DFT results

formula	functional	remark	result
amorphous Ge35Sb35Se30	r²SCAN+rVV10	a learned potential made the glass; this method failed its lab check; its conductivities tend to be low	Allen-Feldman thermal conductivity (600 K) 0.181 W/(m K)
a-Ge14Se47Te39	r²SCAN+rVV10	a learned potential made the glass; this method failed its lab check; its conductivities tend to be low	Allen-Feldman thermal conductivity (100 K) 0.122 W/(m K); Allen-Feldman thermal conductivity (150 K) 0.127 W/(m K); Allen-Feldman thermal conductivity (200 K) 0.129 W/(m K); Allen-Feldman thermal conductivity (250 K) 0.130 W/(m K); Allen-Feldman thermal conductivity (400 K) 0.131 W/(m K); Allen-Feldman thermal conductivity (500 K) 0.131 W/(m K)
a-B60C7H33 (density 1.481 g/cm³)	r²SCAN+rVV10	a learned potential made the glass; the alloy has partly unmixed; this method failed its lab check; its conductivities tend to be low	Allen-Feldman thermal conductivity (100 K) 0.242 W/(m K); Allen-Feldman thermal conductivity (150 K) 0.353 W/(m K); Allen-Feldman thermal conductivity (200 K) 0.448 W/(m K); Allen-Feldman thermal conductivity (250 K) 0.526 W/(m K); Allen-Feldman thermal conductivity (400 K) 0.677 W/(m K); Allen-Feldman thermal conductivity (500 K) 0.732 W/(m K)
amorphous As6Se87Te7	r²SCAN+rVV10	a learned potential made the glass; this method failed its lab check; its conductivities tend to be low	Allen-Feldman thermal conductivity (100 K) 0.118 W/(m K); Allen-Feldman thermal conductivity (150 K) 0.123 W/(m K); Allen-Feldman thermal conductivity (200 K) 0.125 W/(m K); Allen-Feldman thermal conductivity (250 K) 0.126 W/(m K); Allen-Feldman thermal conductivity (400 K) 0.128 W/(m K); Allen-Feldman thermal conductivity (500 K) 0.128 W/(m K)
a-As38S62	r²SCAN+rVV10	a learned potential made the glass; this method failed its lab check; its conductivities tend to be low	Allen-Feldman thermal conductivity (100 K) 0.156 W/(m K); Allen-Feldman thermal conductivity (150 K) 0.174 W/(m K); Allen-Feldman thermal conductivity (200 K) 0.183 W/(m K); Allen-Feldman thermal conductivity (250 K) 0.189 W/(m K); Allen-Feldman thermal conductivity (400 K) 0.196 W/(m K); Allen-Feldman thermal conductivity (500 K) 0.198 W/(m K)
amorphous 73.4SnO2-14.6Al2O3-12In2O3 (mol%)	r²SCAN+rVV10	a learned potential made the glass; this method failed its lab check; its conductivities tend to be low	Allen-Feldman thermal conductivity (100 K) 0.424 W/(m K); Allen-Feldman thermal conductivity (150 K) 0.581 W/(m K); Allen-Feldman thermal conductivity (200 K) 0.695 W/(m K); Allen-Feldman thermal conductivity (250 K) 0.777 W/(m K); Allen-Feldman thermal conductivity (400 K) 0.908 W/(m K); Allen-Feldman thermal conductivity (500 K) 0.948 W/(m K)
amorphous Al46La24B16Si14 oxide	r²SCAN+rVV10	a learned potential made the glass; this method failed its lab check; its conductivities tend to be low	Allen-Feldman thermal conductivity (600 K) 0.950 W/(m K)
a-Al0.55La0.23Mg0.22O1.249N0.094	r²SCAN+rVV10	a learned potential made the glass; this method failed its lab check; its conductivities tend to be low	Allen-Feldman thermal conductivity (100 K) 0.432 W/(m K); Allen-Feldman thermal conductivity (150 K) 0.646 W/(m K); Allen-Feldman thermal conductivity (200 K) 0.802 W/(m K); Allen-Feldman thermal conductivity (250 K) 0.913 W/(m K); Allen-Feldman thermal conductivity (400 K) 1.09 W/(m K); Allen-Feldman thermal conductivity (500 K) 1.15 W/(m K)
a-Ge48S37Se15	r²SCAN+rVV10	a learned potential made the glass; this method failed its lab check; its conductivities tend to be low	Allen-Feldman thermal conductivity (100 K) 0.193 W/(m K); Allen-Feldman thermal conductivity (150 K) 0.214 W/(m K); Allen-Feldman thermal conductivity (200 K) 0.223 W/(m K); Allen-Feldman thermal conductivity (250 K) 0.228 W/(m K); Allen-Feldman thermal conductivity (400 K) 0.234 W/(m K); Allen-Feldman thermal conductivity (500 K) 0.236 W/(m K)
amorphous 37.9B2O3-62.1CaO (mol%)	r²SCAN+rVV10	a learned potential made the glass; this method failed its lab check; its conductivities tend to be low	Allen-Feldman thermal conductivity (100 K) 0.450 W/(m K); Allen-Feldman thermal conductivity (150 K) 0.585 W/(m K); Allen-Feldman thermal conductivity (200 K) 0.659 W/(m K); Allen-Feldman thermal conductivity (250 K) 0.704 W/(m K); Allen-Feldman thermal conductivity (400 K) 0.775 W/(m K); Allen-Feldman thermal conductivity (500 K) 0.801 W/(m K)
amorphous Hf42Si34Al24 oxide	r²SCAN+rVV10	a learned potential made the glass; this method failed its lab check; its conductivities tend to be low	Allen-Feldman thermal conductivity (100 K) 0.333 W/(m K); Allen-Feldman thermal conductivity (150 K) 0.468 W/(m K); Allen-Feldman thermal conductivity (200 K) 0.570 W/(m K); Allen-Feldman thermal conductivity (250 K) 0.648 W/(m K); Allen-Feldman thermal conductivity (400 K) 0.784 W/(m K); Allen-Feldman thermal conductivity (500 K) 0.831 W/(m K)
amorphous 62.6Al2O3-37.4SiO2 (mol%)	r²SCAN+rVV10	a learned potential made the glass; this method failed its lab check; its conductivities tend to be low	Allen-Feldman thermal conductivity (100 K) 0.504 W/(m K); Allen-Feldman thermal conductivity (150 K) 0.791 W/(m K); Allen-Feldman thermal conductivity (200 K) 1.01 W/(m K); Allen-Feldman thermal conductivity (250 K) 1.18 W/(m K); Allen-Feldman thermal conductivity (400 K) 1.45 W/(m K); Allen-Feldman thermal conductivity (500 K) 1.54 W/(m K)
amorphous Ge42Ti27Nb19Hf12 oxide	r²SCAN+rVV10	a learned potential made the glass; this method failed its lab check; its conductivities tend to be low	Allen-Feldman thermal conductivity (600 K) 0.872 W/(m K)
amorphous 72.6HfO2-27.4Sc2O3 (mol%)	r²SCAN+rVV10	a learned potential made the glass; this method failed its lab check; its conductivities tend to be low	Allen-Feldman thermal conductivity (100 K) 0.424 W/(m K); Allen-Feldman thermal conductivity (150 K) 0.611 W/(m K); Allen-Feldman thermal conductivity (200 K) 0.752 W/(m K); Allen-Feldman thermal conductivity (250 K) 0.852 W/(m K); Allen-Feldman thermal conductivity (400 K) 1.01 W/(m K); Allen-Feldman thermal conductivity (500 K) 1.06 W/(m K)
amorphous 41.6HfO2-19.5La2O3-28.6SiO2-10.4Al2O3 (mol%)	r²SCAN+rVV10	a learned potential made the glass; this method failed its lab check; its conductivities tend to be low	Allen-Feldman thermal conductivity (100 K) 0.349 W/(m K); Allen-Feldman thermal conductivity (150 K) 0.475 W/(m K); Allen-Feldman thermal conductivity (200 K) 0.567 W/(m K); Allen-Feldman thermal conductivity (250 K) 0.633 W/(m K); Allen-Feldman thermal conductivity (400 K) 0.739 W/(m K); Allen-Feldman thermal conductivity (500 K) 0.772 W/(m K)
a-B38N38H24 (density 3.210 g/cm³)	r²SCAN+rVV10	a learned potential made the glass; the glass is under strong stress; this method failed its lab check; its conductivities tend to be low	Allen-Feldman thermal conductivity (600 K) 3.49 W/(m K)